Calculated properties

At the GW (G₀W₀@HSE06) level, In$_{3}$Al$_{2}$N$_{5}$ (space group No. 12) shows a calculated band gap E$_{g}$ of 2.53 eV. In the lab, Al0.40In0.60N (alloy, P63mc) shows an optical gap of 2.3 eV (film, 298 K, apparent gap, high residual carrier concentration, optical transmittance).
According to PET-OMat-S+D3(BJ) (machine-learned potential), RbAuTeSe2 (space group C2/c) (on the lattice of CsAuTeSe2) has a bulk elastic modulus of 13 GPa.
According to r2SCAN, Ti<sub>2</sub>KF<sub>7</sub> (space group Cmmm) has a density of states within about 0.2 eV of the Fermi energy of 0.294 states/eV per atom, a spin polarization P close to the Fermi level of 100 % and a maximum site-projected spin moment of 0.803 μB.
According to PET-OMAD-S (machine-learned potential), BaZn$_{2}$As$_{2}$ (space group No. 164) (+2% equibiaxial strain in (0001)) has a strain energy of 5.840 meV per atom and a mean biaxial stress (tension positive) of 1.932 GPa.